lithium indium oxide (R-3m) was studied in r2SCAN+rVV10 (remark: doubtful), where its hole mass (harmonic mean over directions) equals 1.152 m_e.

Within GGA-PBEsol, Li2ScO6Cl (R-3) (remark: doubtful) is found to have a hole mass (harmonic mean over directions) of 2.178 m_e.

the barium rhodium vanadium oxide Ba2RhVO6 (Fm-3m) was studied in TASK (remark: doubtful), where its hole mass (harmonic mean over directions) equals 2.151 m_e.

Be2Zn2SeTe3 (Cm) was studied in r2SCAN+D4, where its hole mass (harmonic mean over directions) equals 0.293 m_e.

ZnCd3S2Te2 (Fmm2) was studied in GGA-PBEsol, where its hole mass (harmonic mean over directions) equals 0.175 m_e, its shear modulus (Hill average) equals 17.51 GPa, its Young's modulus (Hill average) equals 47.24 GPa, its Poisson's ratio (Hill average) equals 0.349 and its longitudinal speed of sound in a polycrystal equals 3.730 km/s.

Within r²SCAN, LiLuAg2P2 (P-3m1) (remark: doubtful: the gap is so narrow that the bands may be inverted) is found to have a hole mass (harmonic mean over directions) of 0.146 m_e.

the rubidium gold hydride RbAuH2 (R-3m) was studied in PBEsol+D3 (remark: doubtful: it relaxed to a cell whose proportions differ from the given one's by over 8%), where its hole mass (harmonic mean over directions) equals 0.806 m_e.

the cesium barium tantalum oxide CsBa2TaO5 (Immm) was studied in HLE16 (remark: doubtful), where its hole mass (harmonic mean over directions) equals 4.316 m_e.

Within PBEsol+D3, Cd2SnSiP4 (I-4) is found to have a hole mass (harmonic mean over directions) of 0.287 m_e.

Within GAM, the rubidium silver selenide RbAgSe (P63/mmc) (remark: doubtful: the gap is so narrow that the bands may be inverted) is found to have a hole mass (harmonic mean over directions) of 0.106 m_e.

AgAlSe2O8 (C2/m) was studied in TASK (remark: doubtful), where its hole mass (harmonic mean over directions) equals 6.382 m_e.

Within r²SCAN, Sc2Bi3Sb3S12 (R3) is found to have a hole mass (harmonic mean over directions) of 1.128 m_e, a highest zone-centre vibration of the computed cell of 365.0 cm⁻¹ and an energy of mixing from ScBi3S6 and ScSb3S6 in the R-3 structure of 2.123 meV/atom.

Within LDA, BGa2As2Sb (P3m1) is found to have a hole mass (harmonic mean over directions) of 0.137 m_e.

Ca2Y4SO7 (R3m) was studied in r2SCAN+D3(BJ)-ATM (remark: doubtful), where its hole mass (harmonic mean over directions) equals 1.581 m_e.

HgZn3SeTe3 (R3m) was studied in r²SCAN (remark: doubtful: the gap is so narrow that the bands may be inverted), where its hole mass (harmonic mean over directions) equals 0.144 m_e.

the copper cobalt iridium sulfide Cu2CoIrS4 (Pm) was studied in r2SCAN+rVV10 (remark: doubtful), where its hole mass (harmonic mean over directions) equals 1.305 m_e.

Li4IClBr2 (I-4) was studied in LDA (remark: doubtful), where its hole mass (harmonic mean over directions) equals 1.818 m_e.

the silver zinc aluminum sulfide AgZn2AlS4 (I-42m) was studied in WC, where its hole mass (harmonic mean over directions) equals 0.557 m_e.

Within LDA, NaGaSi (P63/mmc) (remark: doubtful: the gap is so narrow that the bands may be inverted) is found to have a hole mass (harmonic mean over directions) of 0.166 m_e.

Within r²SCAN, the gallium selenide Ga2Se5 (I4/m) (remark: doubtful) is found to have a hole mass (harmonic mean over directions) of 0.660 m_e.

LiYPdPb (F-43m) was studied in GGA-PBEsol, where its hole mass (harmonic mean over directions) equals 0.232 m_e, its shear modulus (Hill average) equals 44.22 GPa, its Young's modulus (Hill average) equals 112.8 GPa, its elastic constant C11 equals 120.5 GPa and its elastic constant C12 equals 65.56 GPa.

K2MgSiS4 (I-42m) was studied in GGA-PBEsol, where its hole mass (harmonic mean over directions) equals 1.325 m_e, its shear modulus (Hill average) equals 15.71 GPa, its Young's modulus (Hill average) equals 39.90 GPa, its elastic constant C11 equals 52.55 GPa, its elastic constant C12 equals 12.24 GPa and its elastic constant C13 equals 10.54 GPa.

Ba3GeS3O2 (Cmm2) was studied in HSE (remark: doubtful), where its hole mass (harmonic mean over directions) equals 0.699 m_e.

Within r²SCAN, the barium calcium aluminum arsenide Ba2CaAl2As4 (C2/m) is found to have a hole mass (harmonic mean over directions) of 0.704 m_e, a shear modulus (Hill average) of 27.44 GPa, a Young's modulus (Hill average) of 68.49 GPa, a Poisson's ratio (Hill average) of 0.248 and a longitudinal speed of sound in a polycrystal of 4.245 km/s.